Simulation summary

phosphorus substituted for silicon at the (011) twin boundary in MnP-structured NiSi (1.51 solute atoms/nm²) was studied in DFT (r2SCAN), where its shortest P-Ni distance equals 2.18 Å, its shortest P-Si distance equals 2.64 Å, its Bader charge of the P solute equals -0.34 e and its expansion normal to the boundary, relative to the clean one equals 0.01 Å.